formula; space group; system; functional; result
ScGaAl2N4; P3m1; uniaxially strained by +1% along [0001], zero transverse strain; PBEsol; "strain energy E_s 1.076 meV per atom; uniaxial stress (tension positive) 2.973 GPa"
K5H4F; R-3m; -; r2SCAN; ε_s 6.7
Sn3SiS8; P-4; -; PET-OMAD-S (machine-learned potential); "polycrystalline shear modulus in the Voigt-Reuss-Hill approximation 12.10 GPa; VRH-averaged elastic modulus E 29.93 GPa; highest Gamma-point phonon wavenumber of the calculated cell 526.0 cm-1; SiS2–SnS2 mixing energy (I-42d endmembers as reference) -5.448 meV per atom; Poisson's ratio ν_H in the Hill approximation 0.236; polycrystalline longitudinal sound velocity 3.208 km s⁻¹"
CoAuP; P4/nmm; -; r2SCAN; formation energy per atom -0.06 eV/atom